compound  space group  theory  remark  mean electron mass [electron masses]
KCd₂AlS₄  I4̄2m, tetragonal  AK13  -  0.31
CsKRb₂Mg₄Sb₄  I4mm, tetragonal  r²SCAN+D3(BJ)  -  0.30
BeZnGe₂As₄  I4̄, tetragonal  DFT (r2SCAN)  -  0.21
Cu₆TaVTe₈  P4̄m2, tetragonal  DFT (r2SCAN)  -  1.26
FrInO₂  I4̄2d, tetragonal  DFT-PBEsol  -  0.25
KGaPH  P3m1, trigonal  TASK  -  0.20
Ba₂WMoO₈  I4̄, tetragonal  DFT (r2SCAN)  doubtful  2.27
LaHI₂  P6₃/mmc, hexagonal  SCAN+rVV10  -  1.40
Rb₂AuI  P4/mmm, tetragonal  BEEF-vdW  -  0.44
Bi₂GeSb₂Te₇  P3̄m1, trigonal  rVV10  doubtful: the gap is so narrow that the bands may be inverted  0.13
Pb₄Zr₃O₁₀  I4/mmm, tetragonal  mTASK  -  0.45
Rb₂AsOF₅  I4mm, tetragonal  SCAN  -  0.81
Sn₆Si₅Ge  Cm, monoclinic  SCAN+rVV10  doubtful  0.12
CsAuCl₆  R3̄, rhombohedral  DFT-PBEsol  doubtful  2.66
Hg₃As₂Br₂  P1̄, triclinic  r²SCAN+D3(BJ)-ATM+SOC  -  0.34
Ge3S2BrCl  Cm  r²SCAN-L  -  0.29
MgTiRhTl  F4̄3m, cubic  DFT-PBEsol  -  1.24
RbAgS  P-6m2  DFT-PBEsol  doubtful: the gap is so narrow that the bands may be inverted  0.07
YAgTeSe  Cmm2, orthorhombic  DFT (r2SCAN)  -  0.41
Sc₂TaNbO₈  C2, monoclinic  vdW-DF-cx  -  2.32
Lu₃BiO₄Br₄  I4mm, tetragonal  r²SCAN+D3(BJ)  -  0.50
LaLuNb2S8  I-4  DFT (r2SCAN)  -  1.35
BaMg₃SnN₄  Cm, monoclinic  DFT (r2SCAN)  -  0.25
BeCdZn2S4  R3m  DFT (r2SCAN)  -  0.23